Computed values

1. C solute atom at the [001] symmetric tilt Σ5 (210) grain boundary in face-centred cubic Rh, A = 0.81 nm² per solute: DFT-r2SCAN (remark: this method missed its lab check) ΔE_seg for the lowest-energy segregation site, bulk Rh interstitial reference (negative = attractive) -1.05 eV
2. O at the coincidence interface of Rh(111) with Ta-terminated WC-type TaN(0001), one solute atom per 1.00 nm², matched at 16:13 surface cells, rotated by 13.9°, TaN strained by 1.5% and 1.5%: DFT-r2SCAN (remark: not checked against measurements; an idealized interface, with no sites tried inside the TaN) ΔE_seg for the lowest-energy segregation site, bulk Rh interstitial reference (negative = attractive) -3.69 eV
3. H at the coincidence boundary between Rh (111) and TiN (001), 1.00 nm² of interface per solute atom, surface cell ratio 16:11, relative rotation 4.3°, residual TiN strain 2.4% / -0.8%: DFT-PBEsol (remark: not checked against measurements; an idealized interface, with no sites tried inside the TiN) ΔE_seg for the lowest-energy segregation site, bulk Rh interstitial reference (negative = attractive) -0.26 eV